Relaxed structures from a DFT study of C on Si's site near the interface of nitrided SiO2 on the polar faces of 4H-SiC

They can include metastable forms and reference structures, such as a clean host or a free molecule. Learned potentials proposed many of the starting structures, and made any amorphous part.

A periodic cell (C84H3N13O62Si121, charge +2), relaxed in r2SCAN:
283
Lattice="11.0972 0 0 -0.4268 11.089 0 -0.4669 -0.38 26.8402" pbc="T T T"
C 7.971 0.685 0.535
C 2.037 2.02 0.649
C 3.271 7.312 0.647
C 6.315 6.523 0.726
C 0.193 7.918 0.654
C 10.128 2.911 0.758
C 1.209 5.038 0.823
N 5.003 1.362 0.907
N 7.088 3.594 0.945
N 4.185 4.266 0.943
N 8.369 8.775 0.874
N 5.4 9.561 0.854
N 2.445 10.233 0.928
N 10.539 10.951 0.878
N 9.24 5.805 0.98
Si 7.098 10.001 1.232
Si 1.573 0.31 1.326
Si 9.72 1.118 1.275
Si 6.676 1.887 1.328
Si 3.751 2.568 1.321
Si 5.016 7.865 1.272
Si 1.98 8.553 1.321
Si 10.039 9.277 1.269
Si 4.133 10.75 1.337
Si 0.767 3.301 1.367
Si 8.775 4.112 1.389
Si 5.833 4.764 1.394
Si 2.938 5.505 1.365
Si -0.166 6.223 1.435
Si 8.042 7.065 1.374
C 1.575 0.367 3.228
C 9.681 1.118 3.191
C 6.705 1.846 3.226
C 3.708 2.58 3.231
C 4.983 7.765 3.184
C 1.984 8.487 3.215
C 10.123 9.223 3.192
C 7.124 10.015 3.171
C 4.137 10.724 3.234
C 0.746 3.317 3.252
C 8.829 4.071 3.268
C 5.851 4.819 3.272
C 2.878 5.56 3.252
C -0.125 6.27 3.292
C 7.973 7.042 3.257
Si 6.695 8.288 3.843
Si 8.83 10.478 3.825
Si 6.27 0.132 3.86
Si 3.28 0.863 3.87
Si 0.295 1.596 3.857
Si 8.402 2.341 3.865
Si 5.419 3.081 3.872
Si 2.449 3.821 3.876
Si 10.544 4.543 3.889
Si 7.553 5.313 3.893
Si 4.575 6.053 3.877
Si 1.584 6.774 3.882
Si 9.685 7.524 3.883
Si 3.701 9.004 3.852
Si 0.712 9.736 3.857
C 8.836 10.466 5.737
C 6.275 0.126 5.767
C 3.29 0.862 5.771
C 0.3 1.595 5.757
C 8.412 2.337 5.765
C 5.431 3.082 5.769
C 2.447 3.824 5.77
C 10.549 4.554 5.778
C 7.557 5.31 5.782
C 4.579 6.051 5.773
C 1.587 6.778 5.779
C 9.687 7.523 5.775
C 6.694 8.269 5.756
C 3.709 8.993 5.761
C 0.726 9.725 5.76
Si 1.583 0.36 6.384
Si 9.692 1.096 6.377
Si 6.709 1.846 6.4
Si 3.729 2.589 6.393
Si 0.74 3.321 6.387
Si 8.837 4.068 6.388
Si 5.854 4.809 6.403
Si 2.878 5.548 6.397
Si -0.125 6.286 6.393
Si 7.981 7.032 6.402
Si 4.996 7.768 6.403
Si 2.009 8.498 6.409
Si 10.118 9.242 6.397
Si 7.13 9.983 6.392
Si 4.143 10.717 6.4
C 1.585 0.356 8.27
C 9.691 1.095 8.261
C 6.707 1.855 8.295
C 3.734 2.596 8.278
C 0.737 3.328 8.275
C 8.829 4.08 8.267
C 5.85 4.813 8.298
C 2.879 5.553 8.281
C -0.133 6.299 8.275
C 7.982 7.035 8.3
C 4.993 7.768 8.3
C 2.006 8.502 8.311
C 10.12 9.25 8.295
C 7.128 9.986 8.291
C 4.141 10.719 8.301
Si -0.113 -0.118 8.931
Si 7.99 0.617 8.93
Si 5.003 1.355 8.936
Si 2.04 2.069 8.884
Si 10.098 2.826 8.861
Si 7.137 3.582 8.932
Si 4.151 4.317 8.943
Si 1.17 5.084 8.885
Si 9.273 5.792 8.93
Si 6.278 6.534 8.941
Si 0.296 8.009 8.949
Si 8.416 8.759 8.937
Si 5.425 9.483 8.944
Si 3.293 7.267 8.953
Si 2.435 10.224 8.953
C 2.05 2.061 10.747
C 10.087 2.83 10.712
C 1.167 5.104 10.748
C -0.106 -0.103 10.838
C 7.99 0.627 10.829
C 4.996 1.361 10.831
C 7.142 3.592 10.828
C 9.275 5.795 10.834
C 6.28 6.54 10.838
C 8.418 8.775 10.831
C 5.417 9.478 10.845
C 4.151 4.324 10.853
C 3.283 7.265 10.859
C 0.282 8.011 10.857
C 2.427 10.224 10.863
Si 0.728 3.336 11.159
Si 9.708 1.142 11.449
Si 1.589 0.392 11.516
Si 6.7 1.872 11.456
Si 3.705 2.6 11.474
Si 8.865 4.061 11.453
Si 5.866 4.82 11.491
Si 2.843 5.538 11.501
Si -0.122 6.275 11.506
Si 7.992 7.047 11.451
Si 4.986 7.748 11.504
Si 1.983 8.492 11.499
Si 10.119 9.278 11.489
Si 7.12 9.998 11.469
Si 4.141 10.725 11.476
C 0.743 3.319 12.882
C 9.732 1.164 13.345
C 6.692 1.878 13.322
C 8.009 7.057 13.312
C 3.697 2.607 13.377
C 8.91 4.04 13.37
C 5.915 4.827 13.401
C 2.831 5.498 13.433
C 4.976 7.716 13.42
C 1.976 8.48 13.377
C 10.121 9.309 13.392
C 7.118 10.004 13.353
C 4.147 10.708 13.362
C 1.601 0.411 13.498
C -0.12 6.248 13.459
Si 0.362 1.836 13.917
Si 2.215 3.734 13.909
Si -0.368 4.38 13.928
Si 7.672 5.333 13.947
Si 3.688 8.981 13.947
Si 6.263 0.158 13.979
Si 3.341 0.886 14.03
Si 8.41 2.352 13.958
Si 5.428 3.126 14.016
Si 9.682 7.592 13.993
Si 6.703 8.26 13.992
Si 8.81 10.548 13.971
Si 4.555 5.958 14.076
Si 1.575 6.735 14.113
Si 0.723 9.74 14.095
C 0.741 3.294 15.209
H 6.71 8.252 15.47
O 3.652 0.965 15.646
O 8.402 2.172 15.593
O 7.972 5.466 15.552
O 3.498 8.942 15.565
O 8.571 10.724 15.604
N 6.315 0.407 15.718
O 4.549 5.668 15.706
N 9.511 7.803 15.701
N 5.382 3.1 15.767
N 0.748 9.432 15.831
N 1.656 6.803 15.882
Si 7.941 0.735 16.243
Si 5.066 1.462 16.329
H 0.726 3.268 16.298
Si 2.148 8.451 16.327
Si 9.004 6.333 16.459
O 10.379 5.449 16.684
Si 5.02 4.493 16.759
Si -0.602 8.8 16.751
Si 0.628 6.25 17.198
O 6.149 5.173 17.702
O 0.043 7.674 17.736
O 7.956 0.818 17.82
O 8.245 6.772 17.782
O 2.594 8.481 17.85
O 4.917 1.521 17.94
O 3.932 3.929 17.858
O 9.881 9.73 17.921
Si 6.894 6.331 18.548
O 1.164 5.651 18.623
O 5.978 7.654 18.724
Si 4.033 2.603 18.809
O 0.321 0.69 18.994
O 2.561 2.007 19.078
Si 7.674 0.339 19.339
Si 2.487 8.871 19.405
O 6.065 10.311 19.374
Si 10.095 10.471 19.356
O 2.116 10.443 19.471
Si 1.776 0.765 19.711
Si 5.559 8.809 19.785
O 7.448 5.75 19.937
O 8.621 10.784 19.86
Si 0.684 6.381 20.04
O 3.967 8.747 20.024
O 10.143 6.208 20.145
O 1.428 7.845 20.094
O 7.461 1.694 20.192
O 4.709 2.848 20.246
O -0.278 9.844 20.719
Si 8.809 5.502 20.782
O 8.954 3.878 20.927
O 6.245 8.409 21.188
O 1.509 0.889 21.323
Si 7.966 2.673 21.395
O 1.207 5.675 21.405
Si 5.141 2.644 21.79
O 6.598 3.324 21.991
Si 0.317 10.704 22.008
O 5.315 1.085 22.219
O 8.521 6.155 22.225
O 7.591 10.411 22.19
O 8.727 1.794 22.531
Si 6.591 9.198 22.541
O 4.006 3.251 22.757
O 10.566 -0.011 22.906
Si 8.996 0.278 23.04
Si 1.259 5.857 23.003
O 1.414 9.978 23.009
O 5.254 9.791 23.234
O 2.216 7.089 23.44
Si 7.675 6.611 23.5
O 7.325 8.179 23.524
Si 5.162 0.188 23.554
O 1.825 4.477 23.598
O 6.294 5.769 23.637
O -0.167 6.134 23.704
O 3.561 0.176 23.835
Si 3.172 3.734 24.04
C 2.091 10.429 24.154
O 8.574 -0.044 24.592
O 4.498 7.42 24.661
Si 2.916 7.749 24.723
O 6.052 0.805 24.802
O 4.13 4.764 24.846
Si 5.207 5.963 24.805
O 8.568 6.431 24.825
O 2.574 9.328 24.855
O 1.644 0.044 24.989
O 2.647 2.543 25.011
Si 10.079 5.993 25.066
O -0.049 2.033 25.178
O 8.249 2.321 25.326
O 10.009 4.395 25.414
Si 7.543 0.83 25.489
Si 1.474 1.574 25.578
Si 9.741 2.833 25.762
O 2.45 6.944 26.089
O -0.335 7.106 26.103
O 6.077 5.975 26.172
H 0.773 4.665 26.572

A periodic cell (C84H3N13O62Si121), relaxed in HSE06:
283
Lattice="11.0972 0 0 -0.4268 11.089 0 -0.4669 -0.38 26.8402" pbc="T T T"
C 7.974 0.69 0.56
C 2.043 2.029 0.672
C 3.276 7.332 0.683
C 0.184 7.928 0.682
C 10.13 2.917 0.791
C 6.315 6.538 0.75
N 5.005 1.37 0.937
C 1.208 5.05 0.853
N 8.364 8.783 0.902
N 5.399 9.567 0.886
N 10.54 10.957 0.907
N 7.09 3.602 0.973
N 4.188 4.278 0.97
N 9.239 5.812 1.006
N 2.443 10.238 0.956
Si 9.724 1.12 1.314
Si 5.013 7.865 1.31
Si 10.037 9.277 1.306
Si 7.095 10.003 1.273
Si 1.575 0.313 1.362
Si 6.676 1.897 1.364
Si 3.757 2.58 1.36
Si 0.771 3.313 1.401
Si 8.774 4.123 1.427
Si 5.836 4.778 1.427
Si 2.941 5.523 1.396
Si 8.036 7.071 1.405
Si 1.976 8.548 1.35
Si 4.131 10.754 1.377
Si -0.169 6.237 1.47
C 9.678 1.127 3.217
C 4.981 7.777 3.214
C 1.978 8.499 3.242
C 10.118 9.234 3.216
C 7.122 10.026 3.197
C 1.573 0.378 3.251
C 6.705 1.855 3.25
C 3.706 2.59 3.255
C 0.746 3.326 3.276
C 8.828 4.08 3.295
C 5.851 4.83 3.295
C 2.878 5.572 3.275
C -0.127 6.281 3.319
C 7.971 7.052 3.279
C 4.134 10.732 3.26
Si 6.269 0.139 3.886
Si 3.28 0.87 3.894
Si 0.296 1.603 3.882
Si 8.403 2.348 3.891
Si 5.421 3.091 3.895
Si 2.449 3.832 3.899
Si 10.545 4.553 3.915
Si 7.553 5.324 3.918
Si 4.576 6.063 3.902
Si 1.584 6.785 3.906
Si 9.683 7.533 3.906
Si 6.692 8.295 3.866
Si 3.698 9.007 3.874
Si 0.712 9.739 3.88
Si 8.832 10.482 3.851
C 6.271 0.137 5.785
C 3.285 0.874 5.787
C 0.297 1.607 5.775
C 8.408 2.349 5.783
C 5.428 3.094 5.784
C 2.444 3.836 5.787
C 10.546 4.565 5.796
C 7.554 5.322 5.799
C 4.575 6.062 5.79
C 1.584 6.789 5.796
C 9.684 7.535 5.792
C 6.691 8.281 5.773
C 3.705 9.004 5.778
C 0.721 9.737 5.776
C 8.832 10.478 5.756
Si 1.577 0.371 6.396
Si 9.687 1.109 6.391
Si 6.703 1.86 6.413
Si 3.723 2.602 6.405
Si 0.734 3.335 6.402
Si 8.83 4.082 6.402
Si 5.848 4.823 6.417
Si 2.872 5.563 6.41
Si -0.132 6.301 6.405
Si 7.975 7.048 6.416
Si 4.99 7.783 6.416
Si 2.002 8.513 6.421
Si 10.113 9.257 6.41
Si 7.125 9.998 6.406
Si 4.136 10.73 6.413
C 1.582 0.366 8.277
C 9.688 1.105 8.271
C 6.704 1.865 8.303
C 3.731 2.606 8.285
C 0.735 3.338 8.286
C 8.826 4.091 8.275
C 5.846 4.823 8.307
C 2.876 5.564 8.29
C -0.136 6.31 8.283
C 7.98 7.046 8.31
C 4.99 7.778 8.308
C 2.003 8.512 8.319
C 10.117 9.261 8.304
C 7.125 9.996 8.3
C 4.137 10.729 8.309
Si -0.118 -0.103 8.932
Si 7.984 0.631 8.931
Si 4.995 1.369 8.936
Si 2.034 2.081 8.882
Si 10.091 2.839 8.861
Si 7.13 3.595 8.933
Si 4.143 4.329 8.945
Si 1.162 5.098 8.885
Si 9.267 5.806 8.931
Si 6.271 6.548 8.942
Si 0.289 8.023 8.949
Si 8.41 8.774 8.938
Si 5.418 9.497 8.944
Si 3.286 7.281 8.953
Si 2.428 10.237 8.952
C 2.046 2.071 10.743
C 10.084 2.838 10.711
C 1.165 5.113 10.747
C -0.109 -0.093 10.838
C 7.988 0.637 10.829
C 4.993 1.37 10.832
C 7.138 3.601 10.828
C 9.272 5.804 10.834
C 6.277 6.548 10.838
C 8.414 8.784 10.831
C 5.414 9.487 10.845
C 4.147 4.333 10.854
C 3.279 7.274 10.86
C 0.279 8.021 10.858
C 2.424 10.232 10.864
Si 0.732 3.339 11.139
Si 9.709 1.147 11.436
Si 6.7 1.877 11.441
Si 8.866 4.066 11.439
Si 7.993 7.053 11.437
Si 1.591 0.399 11.501
Si 3.705 2.604 11.459
Si 5.866 4.826 11.478
Si 2.844 5.545 11.488
Si -0.121 6.281 11.492
Si 4.986 7.754 11.491
Si 1.985 8.498 11.485
Si 10.118 9.285 11.475
Si 7.12 10.004 11.454
Si 4.141 10.73 11.461
C 0.734 3.335 12.863
C 9.728 1.175 13.336
C 6.686 1.889 13.313
C 8.004 7.068 13.302
C 7.112 10.016 13.342
C 3.689 2.618 13.368
C 8.905 4.052 13.36
C 5.91 4.837 13.395
C 2.824 5.507 13.426
C 4.969 7.724 13.412
C 1.969 8.49 13.371
C 10.115 9.32 13.384
C 4.141 10.717 13.352
C 1.595 0.423 13.489
C -0.127 6.26 13.45
Si 0.361 1.846 13.887
Si 8.408 2.359 13.934
Si 2.211 3.74 13.879
Si -0.371 4.387 13.896
Si 7.671 5.341 13.925
Si 3.686 8.986 13.926
Si 8.806 10.558 13.948
Si 6.259 0.167 13.952
Si 3.338 0.894 14.004
Si 5.423 3.132 13.99
Si 9.681 7.597 13.969
Si 6.7 8.269 13.967
Si 4.552 5.963 14.054
Si 1.57 6.74 14.088
Si 0.72 9.75 14.067
C 0.737 3.303 15.177
H 6.711 8.264 15.447
O 7.975 5.477 15.534
O 3.492 8.944 15.549
O 3.648 0.974 15.627
O 8.395 2.182 15.574
O 8.562 10.733 15.587
N 6.309 0.417 15.699
O 4.544 5.671 15.693
N 9.514 7.81 15.687
N 5.374 3.107 15.752
N 0.742 9.441 15.812
N 1.644 6.81 15.871
Si 7.933 0.746 16.207
Si 5.06 1.472 16.297
H 0.722 3.274 16.265
Si 2.135 8.458 16.291
Si 9.004 6.342 16.434
Si 5.016 4.497 16.733
O 10.372 5.458 16.688
Si -0.598 8.804 16.726
Si 0.619 6.265 17.18
O 6.138 5.18 17.691
O 0.035 7.683 17.727
O 7.951 0.826 17.791
O 8.239 6.774 17.76
O 2.572 8.507 17.822
O 4.907 1.524 17.914
O 3.943 3.935 17.856
O 9.906 9.738 17.911
Si 6.895 6.332 18.524
O 1.149 5.668 18.618
O 5.985 7.656 18.724
Si 4.032 2.6 18.785
O 0.315 0.708 18.987
O 2.556 2.01 19.056
Si 7.675 0.342 19.3
O 6.068 10.313 19.348
Si 10.097 10.482 19.339
Si 2.476 8.883 19.373
O 2.106 10.452 19.469
Si 1.771 0.776 19.696
Si 5.554 8.819 19.765
O 8.617 10.785 19.828
O 7.45 5.753 19.916
Si 0.672 6.4 20.029
O 3.961 8.758 19.982
O 10.133 6.212 20.148
O 1.421 7.862 20.073
O 7.462 1.687 20.169
O 4.689 2.816 20.239
O -0.282 9.879 20.719
Si 8.799 5.497 20.77
O 8.941 3.872 20.902
O 6.217 8.44 21.181
O 1.507 0.915 21.305
Si 7.952 2.669 21.371
O 1.187 5.721 21.412
Si 5.127 2.639 21.782
O 6.584 3.326 21.953
Si 0.315 10.739 22.005
O 5.319 1.095 22.244
O 8.501 6.125 22.22
O 7.621 10.399 22.183
O 8.699 1.797 22.517
Si 6.603 9.206 22.535
O 4.002 3.255 22.75
O 10.564 0.031 22.899
Si 8.99 0.292 23.042
Si 1.242 5.874 23.015
O 1.411 10.028 23.012
O 5.288 9.814 23.25
Si 7.673 6.598 23.502
O 2.182 7.106 23.47
O 7.337 8.167 23.491
Si 5.176 0.199 23.581
O 1.831 4.486 23.56
O 6.287 5.775 23.658
O -0.178 6.118 23.733
O 3.577 0.173 23.851
Si 3.166 3.745 24.032
C 2.092 10.449 24.165
O 8.561 -0.035 24.586
O 4.478 7.429 24.624
Si 2.899 7.759 24.749
O 6.061 0.814 24.824
O 4.121 4.775 24.83
Si 5.192 5.981 24.821
O 8.566 6.427 24.819
O 2.55 9.34 24.846
O 1.661 0.07 24.994
O 2.634 2.562 25.003
Si 10.072 5.996 25.105
O -0.043 2.046 25.209
O 8.266 2.313 25.348
O 10 4.398 25.444
Si 7.551 0.831 25.523
Si 1.48 1.59 25.609
Si 9.747 2.838 25.805
O 2.464 6.983 26.119
O -0.358 7.099 26.136
O 6.034 6.002 26.192
H 0.766 4.679 26.604

A periodic cell (C84H3N13O62Si121, charge -1, net moment 1 μB), relaxed in HSE06:
283
Lattice="11.0972 0 0 -0.4268 11.089 0 -0.4669 -0.38 26.8402" pbc="T T T"
C 7.973 0.686 0.562
C 2.038 2.029 0.677
C 3.275 7.332 0.688
C 0.181 7.926 0.689
C 10.127 2.919 0.795
C 6.311 6.541 0.757
N 5.001 1.375 0.936
C 1.206 5.048 0.857
N 8.359 8.786 0.907
N 5.393 9.565 0.882
N 10.536 10.956 0.912
N 7.082 3.603 0.972
N 4.183 4.28 0.973
N 9.236 5.812 1.006
N 2.44 10.238 0.959
Si 9.716 1.127 1.32
Si 5.009 7.868 1.315
Si 10.033 9.276 1.31
Si 7.086 10.009 1.277
Si 1.568 0.311 1.369
Si 6.681 1.891 1.374
Si 3.753 2.58 1.362
Si 0.765 3.314 1.405
Si 8.772 4.113 1.435
Si 5.833 4.781 1.428
Si 2.935 5.526 1.402
Si 8.034 7.074 1.409
Si 1.974 8.546 1.357
Si 4.135 10.757 1.385
Si -0.173 6.232 1.478
C 9.676 1.125 3.224
C 4.979 7.779 3.221
C 1.976 8.499 3.248
C 10.116 9.232 3.22
C 7.121 10.027 3.203
C 1.572 0.379 3.255
C 6.701 1.857 3.258
C 3.704 2.591 3.258
C 0.744 3.325 3.282
C 8.826 4.08 3.302
C 5.849 4.832 3.297
C 2.875 5.572 3.281
C -0.13 6.282 3.326
C 7.966 7.052 3.282
C 4.134 10.733 3.266
Si 6.268 0.141 3.878
Si 3.281 0.869 3.891
Si 0.295 1.597 3.881
Si 8.401 2.35 3.88
Si 5.422 3.091 3.894
Si 2.45 3.831 3.899
Si 10.541 4.555 3.91
Si 7.554 5.323 3.916
Si 4.576 6.062 3.901
Si 1.58 6.786 3.9
Si 9.679 7.532 3.904
Si 6.695 8.295 3.866
Si 3.695 9.01 3.871
Si 0.711 9.741 3.878
Si 8.835 10.48 3.853
C 6.277 0.135 5.787
C 3.29 0.873 5.79
C 0.302 1.606 5.779
C 8.415 2.346 5.784
C 5.433 3.093 5.788
C 2.448 3.835 5.791
C 10.551 4.563 5.798
C 7.558 5.32 5.803
C 4.579 6.061 5.793
C 1.588 6.788 5.798
C 9.688 7.533 5.795
C 6.696 8.279 5.777
C 3.709 9.003 5.782
C 0.725 9.735 5.779
C 8.837 10.477 5.762
Si 1.581 0.369 6.394
Si 9.691 1.108 6.388
Si 6.709 1.858 6.408
Si 3.728 2.601 6.403
Si 0.738 3.333 6.4
Si 8.834 4.08 6.397
Si 5.852 4.822 6.414
Si 2.876 5.562 6.407
Si -0.128 6.299 6.401
Si 7.979 7.046 6.413
Si 4.994 7.782 6.413
Si 2.006 8.511 6.417
Si 10.116 9.255 6.408
Si 7.129 9.996 6.404
Si 4.141 10.729 6.409
C 1.585 0.365 8.28
C 9.69 1.104 8.275
C 6.707 1.863 8.306
C 3.734 2.605 8.289
C 0.738 3.338 8.291
C 8.828 4.089 8.278
C 5.849 4.822 8.31
C 2.879 5.563 8.294
C -0.133 6.309 8.285
C 7.982 7.045 8.314
C 4.993 7.778 8.313
C 2.005 8.511 8.322
C 10.119 9.26 8.309
C 7.127 9.995 8.305
C 4.14 10.728 8.312
Si -0.116 -0.104 8.931
Si 7.987 0.63 8.93
Si 4.998 1.368 8.933
Si 2.036 2.08 8.881
Si 10.094 2.838 8.861
Si 7.132 3.594 8.93
Si 4.145 4.329 8.943
Si 1.164 5.098 8.885
Si 9.269 5.805 8.928
Si 6.273 6.547 8.941
Si 0.292 8.022 8.947
Si 8.412 8.773 8.936
Si 5.42 9.496 8.943
Si 2.43 10.236 8.95
Si 3.288 7.28 8.952
C 2.047 2.071 10.746
C 10.086 2.838 10.715
C -0.107 -0.093 10.841
C 7.989 0.637 10.832
C 4.995 1.369 10.834
C 7.14 3.6 10.83
C 1.166 5.112 10.751
C 9.274 5.803 10.836
C 6.278 6.548 10.842
C 8.415 8.783 10.835
C 5.415 9.487 10.849
C 4.148 4.332 10.857
C 3.281 7.273 10.863
C 0.28 8.02 10.861
C 2.425 10.231 10.866
Si 0.733 3.338 11.139
Si 9.71 1.147 11.434
Si 6.702 1.876 11.44
Si 8.867 4.065 11.437
Si 7.994 7.052 11.435
Si 1.593 0.399 11.499
Si 3.706 2.603 11.458
Si 5.868 4.825 11.476
Si 2.845 5.545 11.487
Si -0.119 6.281 11.49
Si 4.987 7.754 11.49
Si 1.986 8.497 11.484
Si 10.12 9.284 11.473
Si 7.121 10.004 11.452
Si 4.142 10.729 11.46
C 0.737 3.333 12.865
C 9.73 1.174 13.338
C 6.687 1.888 13.315
C 8.006 7.067 13.304
C 7.114 10.015 13.344
C 3.691 2.617 13.371
C 8.906 4.052 13.362
C 5.911 4.835 13.397
C 2.826 5.506 13.43
C 4.971 7.723 13.415
C 1.97 8.489 13.374
C 10.117 9.319 13.386
C 4.142 10.715 13.355
C 1.596 0.423 13.492
C -0.126 6.258 13.453
Si 0.362 1.844 13.889
Si 8.41 2.358 13.932
Si 2.214 3.739 13.88
Si -0.37 4.386 13.894
Si 7.673 5.34 13.924
Si 3.687 8.985 13.927
Si 8.809 10.557 13.947
Si 6.26 0.166 13.95
Si 3.34 0.893 14.003
Si 5.424 3.131 13.989
Si 9.683 7.596 13.968
Si 6.702 8.268 13.966
Si 4.554 5.962 14.054
Si 1.571 6.738 14.088
Si 0.722 9.75 14.066
C 0.738 3.303 15.179
H 6.715 8.264 15.447
O 7.975 5.476 15.537
O 3.649 0.973 15.629
O 8.395 2.181 15.575
O 3.494 8.941 15.552
O 8.563 10.732 15.589
N 6.31 0.415 15.7
O 4.546 5.671 15.696
N 9.517 7.808 15.689
N 5.376 3.106 15.754
N 0.743 9.44 15.815
N 1.643 6.809 15.875
Si 7.933 0.746 16.205
Si 5.062 1.47 16.296
H 0.722 3.274 16.266
Si 2.135 8.457 16.29
Si 9.004 6.342 16.433
Si 5.016 4.495 16.732
O 10.37 5.457 16.698
Si -0.597 8.803 16.726
Si 0.618 6.265 17.184
O 6.136 5.18 17.694
O 0.036 7.684 17.73
O 7.949 0.827 17.79
O 8.236 6.777 17.759
O 2.572 8.507 17.823
O 4.909 1.523 17.914
O 3.944 3.934 17.857
O 9.903 9.735 17.912
Si 6.894 6.333 18.524
O 1.147 5.669 18.624
O 5.983 7.657 18.725
Si 4.032 2.597 18.784
O 0.315 0.706 18.979
O 2.554 2.009 19.048
Si 7.673 0.345 19.299
O 6.068 10.313 19.346
Si 10.097 10.483 19.337
Si 2.475 8.883 19.373
O 2.106 10.453 19.468
Si 1.769 0.775 19.693
Si 5.554 8.82 19.768
O 8.617 10.791 19.824
O 7.449 5.754 19.915
Si 0.668 6.401 20.036
O 3.96 8.759 19.982
O 10.128 6.214 20.148
O 1.42 7.863 20.075
O 7.457 1.691 20.165
O 4.682 2.81 20.24
O -0.283 9.884 20.716
Si 8.795 5.498 20.775
O 8.936 3.872 20.9
O 6.218 8.443 21.182
O 1.501 0.92 21.299
Si 7.945 2.67 21.371
O 1.178 5.725 21.417
Si 5.12 2.639 21.787
O 6.577 3.332 21.945
Si 0.312 10.745 22.007
O 5.322 1.098 22.247
O 8.493 6.124 22.221
O 7.624 10.398 22.177
O 8.689 1.797 22.513
Si 6.604 9.207 22.538
O 3.993 3.256 22.747
O 10.559 0.04 22.892
Si 8.983 0.294 23.048
Si 1.23 5.878 23.025
O 1.409 10.034 23.006
O 5.289 9.818 23.246
Si 7.669 6.595 23.511
O 2.162 7.115 23.473
O 7.34 8.166 23.488
Si 5.179 0.202 23.589
O 1.828 4.489 23.558
O 6.281 5.777 23.659
O -0.191 6.113 23.735
O 3.578 0.176 23.843
Si 3.16 3.744 24.037
C 2.091 10.455 24.166
O 8.553 -0.043 24.583
O 4.468 7.427 24.597
O 6.066 0.816 24.824
O 4.12 4.774 24.824
Si 5.185 5.985 24.824
O 8.562 6.422 24.823
Si 2.892 7.761 24.753
O 2.551 9.346 24.84
O 1.661 0.073 24.987
O 2.626 2.558 24.997
Si 10.068 5.99 25.12
O -0.046 2.039 25.204
O 8.272 2.305 25.342
O 9.997 4.39 25.436
Si 7.555 0.827 25.54
Si 1.475 1.59 25.622
Si 9.749 2.832 25.818
O 2.468 6.983 26.117
O -0.36 7.098 26.136
O 6.02 6.018 26.191
H 0.766 4.68 26.608
